Simulation summary

Compound & Symmetry & Method & Result \\
\hline
BiInK₂ & C2/c & r2SCAN meta-GGA & crystallographic density Dx 4.16 g/cc; cohesive energy (E_coh) 1.97 eV per atom; N(EF) 0.015 per eV per atom \\
NiAuC₃N₃ & C2/m & r2SCAN meta-GGA & crystallographic density Dx 4.54 g/cc; decomposition energy (negative if stable) 450 meV per atom; cohesive energy (E_coh) 5.22 eV per atom \\
TlGaO2 & R32 & r2SCAN meta-GGA & high-frequency dielectric constant ε∞ (r2SCAN) 5.13 \\
CdZrF6 & R-3 & r²SCAN+U & calculated Eg (direct) 7.09 eV \\